DFT results

Q: What does transition-state theory on HSE06-D3(BJ)//r2SCAN+rVV10 give for the etch step (*Ge)(*GeH)2Ge(OCH3) + H2O(g) → (*Ge)(*GeH)Ge(OCH3)(OH) + *GeH2 (H2O breaking the Ge-Ge chain bond) on Ge(110) surface with each topmost Ge atom bonded to one H atom (A_cell = 1.36 nm²) (remark: r2SCAN+rVV10 missed its lab check on barriers)?
A: The common logarithm of the rate in s⁻¹ per empty site for crossing the barrier from the gas at 1 Torr and 25 °C is -29.1, the common logarithm of the rate in s⁻¹ per empty site for crossing the barrier from the gas at 1 Torr and 250 °C is -15.6, the common logarithm of the rate in s⁻¹ per empty site for crossing the barrier from the gas at 1 Torr and 600 °C is -8.2, the log₁₀[k(25 °C)/s⁻¹] for reaction from the adsorbed complex is -23.2 and the log₁₀[k(250 °C)/s⁻¹] for reaction from the adsorbed complex is -8.4.